With DFT-LDA, we obtain for hcp zinc [P6_3/mmc, no. 194] (at a pressure of 4 GPa) a density of states within about 0.2 eV of the Fermi energy of 0.188 states/eV per atom and a mean Fermi velocity ⟨vF⟩ of 14.61 10⁵ m/s.
With DFT-LDA, we obtain for Re [Fm-3m] a density of states within about 0.2 eV of the Fermi energy of 0.845 states/eV per atom and a mean Fermi velocity ⟨vF⟩ of 7.591 10⁵ m/s.
Calculations on Heusler ScPd2Sn [Fm-3m] with DFT-LDA yield a density of states within about 0.2 eV of the Fermi energy of 0.479 states/eV per atom and a mean Fermi velocity ⟨vF⟩ of 4.882 10⁵ m/s.
With DFT (PBEsol), we obtain for hcp Hf [P63/mmc] (at 2 GPa) a density of states within about 0.2 eV of the Fermi energy of 0.791 states/eV per atom, a mean Fermi velocity ⟨vF⟩ of 3.520 10⁵ m/s, a ħω_p (directional average) of 4.277 eV, an unscreened plasma energy in the basal plane of 4.182 eV, a c-axis Drude plasma frequency of 4.462 eV and a direction-averaged resistivity scaling figure of merit (ρ0λ) of 13.49 10⁻¹⁶ Ω m².
Calculations on antiperovskite SnSc3C with DFT (PBEsol) yield a density of states within about 0.2 eV of the Fermi energy of 0.490 states/eV per atom, a GH of 87.56 GPa, an E_VRH of 207.3 GPa, an elastic stiffness coefficient c11 of 242.3 GPa, an elastic stiffness coefficient c12 of 42.75 GPa and an elastic stiffness coefficient c44 of 80.25 GPa.
With SCAN, we obtain for Ga3Li [Pm-3m, no. 221] a density of states within about 0.2 eV of the Fermi energy of 0.303 states/eV per atom and a mean Fermi velocity ⟨vF⟩ of 13.87 10⁵ m/s.
Calculations on CuRhRuTa [P4mm, no. 99] (lattice parameters set to TaRuRhAl values) with WC yield a density of states within about 0.2 eV of the Fermi energy of 0.509 states/eV per atom and a mean Fermi velocity ⟨vF⟩ of 3.889 10⁵ m/s.
Calculations on NiAs-type rhodium monotelluride with DFT (PBEsol) yield a density of states within about 0.2 eV of the Fermi energy of 0.612 states/eV per atom, a mean Fermi velocity ⟨vF⟩ of 5.675 10⁵ m/s, a ħω_p (directional average) of 5.848 eV, an unscreened plasma energy in the basal plane of 5.453 eV, a c-axis Drude plasma frequency of 6.566 eV and a direction-averaged resistivity scaling figure of merit (ρ0λ) of 9.947 10⁻¹⁶ Ω m².
With r2SCAN meta-GGA, we obtain for NiB [Cmcm] (-3.6% biaxial strain in the (100) plane, other dimensions held) a density of states within about 0.2 eV of the Fermi energy of 0.252 states/eV per atom, a mean Fermi velocity ⟨vF⟩ of 4.904 10⁵ m/s, a ħω_p (directional average) of 5.055 eV, a direction-averaged resistivity scaling figure of merit (ρ0λ) of 11.27 10⁻¹⁶ Ω m², an E_strain of 46.83 meV atom⁻¹ and a direction-averaged in-plane stress σip (positive for tension) of -28.80 GPa.
With r2SCAN meta-GGA, we obtain for CsCl-type MgY a density of states within about 0.2 eV of the Fermi energy of 1.121 states/eV per atom, a mean Fermi velocity ⟨vF⟩ of 3.433 10⁵ m/s, a ħω_p (directional average) of 4.185 eV and a direction-averaged resistivity scaling figure of merit (ρ0λ) of 11.66 10⁻¹⁶ Ω m².
With LAK, we obtain for Cd3SnTe4 [P4/mmm] a density of states within about 0.2 eV of the Fermi energy of 0.205 states/eV per atom.
With DFT (PBE), we obtain for Ta3Sn [Pm-3n] a density of states within about 0.2 eV of the Fermi energy of 1.160 states/eV per atom.